First-principles data

[CrF4(OH)(H2O)]²⁻ dissolved in water, octahedrally coordinated, quartet spin state by ωB97M-V/SMD//B3LYP-D4 with no outer waters → intrinsic atomic orbital charge on Cr 1.59 e, mean intrinsic atomic orbital charge per F ligand -0.76 e, intrinsic atomic orbital charge on the hydroxide ligand -0.67 e, intrinsic atomic orbital charge on the water ligand 0.11 e, intrinsic atomic orbital charge on the most positive H 0.427 e, spin population on Cr 2.84
gas-phase dissociative electron attachment e⁻ + Ta(NtBu)(NH2) → Ta(NtBu) + NH2⁻ by r2SCAN-D4//ωB97X-D3(BJ) (remark: not checked against measurements) → thermochemical threshold energy at 0 K 3.63 eV